Computed values

| compound | space group | case | theory | remark | result |
|---|---|---|---|---|---|
| the reaction Si3H8* → SiH3SiHSiH3* + H* on Si-terminated tetragonal WSi2(112) precovered with 9.6 CO per nm² | - | 1.24 nm² cell | harmonic transition-state theory on optB88-vdW//rev-vdW-DF2 | the same calculation in rev-vdW-DF2 missed its lab check on clean surfaces' barriers; the layer has a lower arrangement that the search missed; the surface itself rearranges; counts from the reactant's rearranged layer; the top may be too high, as its layer is in a higher form than the reactant's; the search may have missed a lower arrangement of the layer; may include a further rebuilding of the surface; the layer is metastable | base-10 logarithm of the reaction probability per incident gas molecule at 300 °C, if not blocked by the layer -19.4 |
| H* on Al-terminated Al₃Ti(110) with Cl preadsorbed at a coverage of 11.4 nm⁻² | - | in-plane cell area 1.4 nm² | optB88-vdW//rev-vdW-DF2 | the same calculation in rev-vdW-DF2 missed its lab check on clean surfaces; the surface itself rearranges; the layer rearranges into a lower form than its reference; an adsorbed state may be short-lived; the layer has a lower arrangement that the search missed; may include a further rebuilding of the surface | energy of formation from H₂(g) -0.30 eV; ΔE_ads relative to the clean surface (positive = weaker adsorption) -0.16 eV |
| reaction Ru(PhEt)(chd)* → Ru(chd)* + PhEt* on Ru(10-15) precovered with 11.8 H per nm² | - | 1.69 nm² cell, PhEt: ethylbenzene, chd: 1,3-cyclohexadiene | harmonic transition-state theory on r2SCAN+rVV10//rev-vdW-DF2 | the same calculation in rev-vdW-DF2 missed its lab check on clean surfaces' barriers; an adsorbate's ring lies on the surface, and has nearly left its metal; the barrier may be too high, as the path starts above the reactants' lowest state; may be too fast, as any rise to the separated fragments isn't counted | log₁₀ of the forward rate constant kf (s⁻¹) at 200 °C 7.0; log₁₀ of the forward rate constant kf (s⁻¹) at 300 °C 8.1; log₁₀ of the forward rate constant kf (s⁻¹) at 400 °C 8.8 |
| clean (111) surface of copper | - | Si atom (in SiH2; bonded to 2 H, and to 3 Cu of the surface) of the adsorbed product of the step SiH2Cl* → SiH2* + Cl* (earlier: SiH2Cl2 dissociates at its bond to Cl), surface coverage 1.14 nm⁻² | r2SCAN ΔSCF on r2SCAN+rVV10 geometries | not checked against measurements; the product may have lower forms | work-function-corrected Si 2p3/2 BE shift (adsorbate-free surface Φ added) relative to Si coordinated by 2 H and 2 Cl in gas-phase SiH₂Cl₂ -4.93 eV; ΔEB(Si 2p3/2), initial-state part (vs. Si bound to 2 H and 2 Cl in gas-phase SiH₂Cl₂, adsorbate-free surface WF added) -0.96 eV; final-state (screening) part of the Si 2p3/2 shift (relative to Si bonded to 2 H and 2 Cl in gaseous SiH2Cl2, after adding the adsorbate-free surface's work function) -3.97 eV |
| bare tetragonal SrTiO3(001), SrO-ended | - | ordered monolayer of the phosphonic acid C18H39O3P (R-PO(OH)2 → RPO3H* + H*, R = octadecyl, H* on a surface anion), 3.3 molecules per nm², 1 per cell | rev-vdW-DF2 | not checked against measurements; protons moved, so the layer isn't quite the equation's product; includes a rearrangement of the surface | ΔE_rxn per molecule (vs uncoated surface + gas, negative if favourable) -4.56 eV; areal reaction energy ΔE/A (uncoated surface and gas as reference, ΔE < 0 favorable) -15.1 eV/nm² |
| α-cristobalite SiO₂(101) with 4.9 × 10¹⁴ NH₂ cm⁻² | - | etch step (*O)2SiF2 + HCl(g) → (*O)SiClF2 + *OH (HCl breaking the Si-O back bond; once the site has reacted with 1 HF), simulation cell of 1.63 nm² | HSE06-D3(BJ)//r2SCAN+rVV10 | r2SCAN+rVV10 missed its lab check on barriers; the surface is metastable, as it has a lower form | TS energy relative to isolated reactants 0.99 eV; backward barrier from a reaction intermediate 0.65 eV |
| SiClOCH(CH₃)₂* → CH₃CH(CH₃)O* + SiCl* on Si/Ti-terminated Ti₅Si₃(0001) | - | - | rev-vdW-DF2 | the program warned about an electronic state; the barrier may be too low, as DFT didn't follow the whole path | TS O···Si distance (bond cleavage) 2.68 Å; imaginary frequency of the transition state (magnitude, rigid slab) 46 1/cm; net Bader charge on the adsorbate in the activated complex -1.10 e; zero-point energy contribution to the forward activation barrier -0.03 eV |
| InGaZnO₄ | P2/m, #10 | V(Ga)-Al(Zn) complex, ordered cations, spin moment of 1 μB in the -1 charge state and 0 μB in the -2 charge state | HISS | one charge is never the lowest (negative U); the same atoms are lower as another defect; such values missed their lab check | Franck–Condon relaxation energy in charge state -1 after a vertical transition from charge state -2 1.28 eV; electron–phonon coupling strength (Huang–Rhys factor) in charge state -1, from the geometry of charge state -2 44; effective phonon energy ħΩ in charge state -1, along the -1/-2 configuration coordinate 25 meV; Franck–Condon relaxation energy in charge state -2 after a vertical transition from charge state -1 1.48 eV; electron–phonon coupling strength (Huang–Rhys factor) in charge state -2, from the geometry of charge state -1 40; effective phonon energy ħΩ in charge state -2, along the -1/-2 configuration coordinate 34 meV |
| In-Zn-O in the amorphous phase (In:Zn at. ratio 1:5) | - | Zn atom (bonded to 4 O at 1.95 to 2.04 Å), no defects, quench #4 | LAK on r2SCAN geometries | such values missed their lab check; a learned potential made the glass | ⁶⁷Zn NQCC (C_Q) 18.4 MHz |
| La₂Si₂O₇ glass | - | one Ar atom | transition-state theory on r2SCAN+rVV10 | not checked against measurements; a learned potential made the glass; uncertain by an order of magnitude or more; a real film may be far more permeable; in some cells one of the path's saddles is unconfirmed, so the barrier may be too low, or what the saddle joins is unconfirmed, or the top is approximate, as no saddle converged | lg P at 25 °C (permeability P in mol/(m·s·Pa), dilute permeant, median over 5 cells) -60.7; lg P at 200 °C (permeability P in mol/(m·s·Pa), dilute permeant, median over 5 cells) -43.5; lg P at 400 °C (permeability P in mol/(m·s·Pa), dilute permeant, median over 5 cells) -34.8; lg P at 900 °C (permeability P in mol/(m·s·Pa), dilute permeant, median over 5 cells) -25.9 |
| otherwise clean Ge(001)-2×1 | - | reaction SnH2* → Sn* + H2(g) (elimination from an adsorbed fragment; the group's H leaves with one of its own H atoms) bridging the two atoms of one dimer (Ge and Ge), 2.56 nm² cell | transition-state theory on HSE06-D3(BJ)//r2SCAN+rVV10 | not checked against measurements; the surface rearranged as it relaxed | log10(k/s⁻¹) from the start of the reaction path at 300 °C 5.3; log10(k/s⁻¹) from the start of the reaction path at 400 °C 6.5; log10(k/s⁻¹) from the start of the reaction path at 500 °C 7.3 |
| In-Ga-O in the amorphous phase (In:Ga at. ratio 1:2) | - | O atom (neighbours Ga at 1.88 Å (which has 4 O), Ga at 1.90 Å (4 O), Ga at 1.91 Å (4 O); 2.08 Å from the defect) at an O vacancy (charge +2; the missing O was bonded to 3 Ga; nearest metals Ga at 2.0 Å, Ga at 2.1 Å, Ga at 2.2 Å, In at 3.2 Å and Ga at 3.7 Å) | r2SCAN ΔSCF | not checked against measurements; a learned potential made the glass; includes a lasting rearrangement of the glass; without the cell's charged background, about 0.2 eV higher per unit of positive charge | O 1s core-level binding energy shift relative to the O average in the defect-free film 1.14 eV |
| AlN(10-10), with one NH2 on each top Al and one H on each top N | - | band of the antisymmetric N-H stretch of hydrogen-bonded NH2 bonded to Al and Hf (one mode per cell) at the reacting site after the step N-H* + N-Hf(NH2)3* → (N)2Hf(NH2)2* + NH3 (earlier: HfCl4 binds at N-H and loses Cl as HCl, then NH3 replaces the grafted group's Cl with NH2, releasing HCl (three times)), 0.9 nm² cell | r2SCAN+rVV10 | the product may have lower forms; rough for a hydrogen-bonded group | Morse estimate of the anharmonic vibrational wave number 3209 1/cm |
| gas-phase ligand exchange Rh(Me-amd)(CO)2 + Zn(C2H5)2 → Rh(C2H5)(CO)2 + Zn(Me-amd)(C2H5) | - | Me-amd: N,N'-dimethylacetamidinate | transition-state theory with Eckart tunneling on r2SCAN-D4//ωB97X-D3(BJ) | not checked against measurements; overstated, as the saddle lies below the reactants | log10 k at 100 °C (high-pressure limit, k in cm³ molecule⁻¹ s⁻¹) -15.5; log10 k at 200 °C (high-pressure limit, k in cm³ molecule⁻¹ s⁻¹) -15.7; log10 k at 300 °C (high-pressure limit, k in cm³ molecule⁻¹ s⁻¹) -15.8; log10 k at 400 °C (high-pressure limit, k in cm³ molecule⁻¹ s⁻¹) -15.9 |
| BSG oxide with a 4:15 B-to-Si atomic ratio (simulation cell Si₃₀B₈O₇₂) | - | reaction B-O + H2 → B-H + H-O of one molecule with one B-O bond, single site picked for low TS energy, d(B–O) = 1.37 Å, attacked B coordination 3 O, leaving O coordination 1 B + 1 Si, ∠B–O–Si = 125° | PBE0-D3(BJ) on r2SCAN+rVV10 geometries | the glass is a bond-switching model; the attacked bond doesn't fully break | calculated Γ-point band gap of the cell at the transition state 8.15 eV; calculated Γ-point band gap of the product supercell 7.52 eV |
| (111) face of bare rhodium | - | ordered monolayer of the alcohol C4H10O (R-OH → RO* + ½ H2, R = butyl), coverage 4.02 molecules nm⁻², 1 per surface cell | rev-vdW-DF2 | this kind of calculation missed its lab check; such changes were mostly too negative | work-function modification Δϕ due to the coating -2.04 eV |
| inward diffusion of F at the Ni/Si-terminated NiSi(111) surface | - | axes b < a < c, 1.3 F atoms/nm², from its most stable site on the surface to that up to 2.15 Å deep | rev-vdW-DF2 | not checked against measurements; a whole plane shifted sideways, so it may depend on the slab's size; the saddle leads to a state with a displaced host atom | overall classical barrier height (ZPE excluded) 3.66 eV; shift in activation energy due to zero-point vibrations -0.03 eV |
| Ga-Zn-O in the amorphous phase (Ga:Zn at. ratio 2:1) | - | Ga atom (bonded to 4 O; 3.67 Å from the defect) at interstitial H (charge -1; as H on metal; nearest metals Ga at 1.6 Å, Zn at 1.9 Å, Ga at 3.0 Å, Ga at 3.3 Å and Ga at 3.6 Å) | HSE06 on r2SCAN geometries | such values missed their lab check; a learned potential made the glass; usually not the lowest form at this charge; includes a lasting rearrangement of the glass; the sign means little, as η is near 1 | gallium-71 quadrupolar coupling C_Q 12.5 MHz |
| substitutional Nb on a top-layer Ti site of the Si/Ti-terminated C54 TiSi₂(131) surface | - | indices refer to a cell with a < b < c | rev-vdW-DF2 | - | height of the niobium atom over the uppermost atoms of the pristine surface -0.06 Å; off-site displacement of Nb 0.03 Å; distance from the niobium atom to its nearest silicon neighbor 2.56 Å; distance from the niobium atom to its nearest titanium neighbor 3.09 Å; Bader charge on Nb 0.70 e; largest host-lattice atomic displacement u_max 0.04 Å |
| anatase TiO₂(001) with a terminal hydroxyl coverage of 4.7 OH/nm² | - | reaction O-Ti(OiPr)3* → O-TiH(OiPr)2* + Me2C=O (β-hydride elimination; following O-H* + Ti(OiPr)4 → O-Ti(OiPr)3* + iPrOH; the grafted Ti is bonded to one O and one OH of the surface), A = 1.28 nm² per surface cell | RPBE//r2SCAN+rVV10 | not checked against measurements | E_rxn to fully separated products 1.86 eV; E_rxn to the isolated products, best site sampled 1.30 eV; ΔE_rxn (adsorbed products, before desorption) 2.21 eV; E_des (product) -0.35 eV |
| C | Fd-3m | Mo on C's site, charge -1, spin 1/2, about D2d symmetry, nucleus: C with 4 C at 1.54 to 1.56 Å, 2.96 Å from the atom with the most spin, mean of 4 alike | hybrid DFT (HSE06) | - | smallest-magnitude principal value of the ¹³C hyperfine tensor 0.96 MHz; A(¹³C) principal value (second largest in magnitude) 1.11 MHz; principal ¹³C hyperfine coupling constant of largest magnitude 3.33 MHz; core-polarization contribution to the ¹³C isotropic hyperfine coupling constant 0.17 MHz |
| the intermediate in the aqueous cleavage of the Si-Si bond of SiF3-Si(OH)3 (a cluster model of silicon) by OH⁻ | - | 3 further explicit waters, etchant at 1 mol/L, associative path; at this point: adduct | B3LYP-D4/C-PCM | - | Si(central)–Si(leaving) bond length 2.346 Å; new Si–O bond length 1.691 Å; angle θ between the newly formed bond and the bond to the leaving group (LG) 123 ° |
| free-standing (001) slab of tetragonal (P42/nmc) HfO₂ with 2 cation layers | - | indexed with a = 3.6 Å, b = 3.6 Å, c = 5.2 Å, coverage of 2 H₂O per 25 Å² on each surface | r2SCAN on r2SCAN+rVV10 geometries | not checked against measurements; it may have no barrier to the lower form; only metastable | energy with respect to the bulk monoclinic (P21/c) phase and isolated H₂O at 0 K 141.1 meV per cation |
| GaAs (110) (clean surface, in-plane strain +3.0%) | - | neutral Sb atom on As's site, A = 1.44 nm² per surface cell | ωB97M-V//r2SCAN+rVV10 | r2SCAN+rVV10 missed its lab check | surface segregation energy referenced to layer 6, negative if favored -0.24 eV; segregation energy from the sixth atomic layer to the second atomic layer, negative if favourable -0.01 eV; segregation energy, 6th atomic layer → 3rd atomic layer (negative = favourable) -0.05 eV; segregation energy from layer 6 to layer 4, negative if favorable -0.02 eV |
| hydroxylated α-phase Al₂O₃(0001) at 15.3 bridging OH per nm² | - | reaction O-AlH2(NMe3)* + H2O → O-AlH(OH)(NMe3)* + H2 (co-reactant's ligand exchange; following O-H* + AlH3(NMe3) → O-AlH2(NMe3)* + H2; the grafted Al is bonded to one O and one OH of the surface), in-plane supercell area of 1.37 nm² | HSE06-D3(BJ)//r2SCAN+rVV10 | - | calculated pre-reaction bandgap of the thin slab with surface states included 5.66 eV; top of the slab's occupied states referenced to vacuum before the step -6.30 eV; slab ε_LUMO referenced to the vacuum level (before reaction) -0.64 eV; calculated band gap of the thin slab at the transition state (surface states included) 5.21 eV; calculated thin-slab band gap with surface states for the product surface after any gaseous product has desorbed 5.04 eV; highest occupied orbital energy E_HOMO of the reacted slab (vacuum level at zero, any gaseous product desorbed) -5.72 eV |
| O at the Σ9 (221)[1-10] symmetric tilt grain boundary in bcc W | - | one solute atom per 0.90 nm² | DFT (PBEsol) | only its sign in r2SCAN was checked against measurements | Rice-Wang change in work of separation per solute atom, solute at its most stable site on either fracture surface (negative if embrittling) -1.60 eV |
| (111) face of bare iridium | - | ordered monolayer of the thiol C10H5F17S (R-SH → RS* + ½ H2, R = 1H,1H,2H,2H-perfluorodecyl), coverage 3.14 molecules nm⁻², 2 per surface cell | BEEF-vdW on rev-vdW-DF2 geometries | not checked against measurements | bare-substrate work function 5.72 eV |
| the reaction TaF5* → TaF4* + F* on Al-terminated Al3Ta(110) precovered with 7.2 CH3 per nm² | - | 1.4 nm² cell | optB88-vdW//rev-vdW-DF2 | the same calculation in rev-vdW-DF2 missed its lab check on clean surfaces' barriers; an adsorbed state may be short-lived; the layer has a lower arrangement that the search missed; the saddle has no imaginary mode on a rigid slab; the layer rearranges into a lower form than its reference | Ea from the adsorbed reactant 0.32 eV |
| amorphous In-Ga-Zn oxide (In:Ga:Zn = 5:1:6) | - | O atom (bonded to 1 In and 2 Zn; 3.83 Å from the defect) at an O vacancy (charge 0; the missing O was bonded to 1 In and 3 Zn; nearest metals In at 1.8 Å, Zn at 1.9 Å, Zn at 2.1 Å, Zn at 2.7 Å and Zn at 3.7 Å) | DFT (r2SCAN) | such values missed their lab check; a learned potential made the glass | ¹⁷O quadrupolar coupling constant C_Q 4.01 MHz; asymmetry parameter η of the electric field gradient tensor 0.59 |
| HfZrO₄ | Pc, #7 | Hᵢ-W(Hf) complex, net spin moment: 1 μB for charge +2, 2 μB for charge +1, metastable defect configuration for charge +2 | HISS | the pair isn't bound at some charges; such values missed their lab check | Franck–Condon relaxation energy in charge state +2 after a vertical transition from charge state +1 0.97 eV; electron–phonon coupling strength (Huang–Rhys factor) in charge state +2, from the geometry of charge state +1 15; effective phonon energy ħΩ in charge state +2, along the +2/+1 configuration coordinate 57 meV; Franck–Condon relaxation energy in charge state +1 after a vertical transition from charge state +2 0.96 eV; electron–phonon coupling strength (Huang–Rhys factor) in charge state +1, from the geometry of charge state +2 16; effective phonon energy ħΩ in charge state +1, along the +2/+1 configuration coordinate 55 meV |
| reaction ScCp2Cl* → Sc(cyclo[CCHCHCHCH])CpCl* + H* on Al/Sc-terminated Al3Sc(111) precovered with 3.4 CH3CH(CH2)CH3 per nm² | - | in-plane cell area 2.03 nm² | RPBE//rev-vdW-DF2 | it binds differently on the clean surface | transition-state energy relative to that on the clean surface, both referenced to the gas phase 2.97 eV |
| an extra Sc atom in porous organosilicate glass (SiCOH) with two methyl groups to three Si | - | mean over cells' lowest sites | DFT (r2SCAN) | not checked against measurements; the glass is a bond-switching model | (+2/+1) CTL above the VBM 1.61 eV; (+1/0) CTL above the VBM 4.72 eV |